Simulation summary

[TASK] HgIn4P4S in R3m, rhombohedral: electron effective mass m* = 0.11 m₀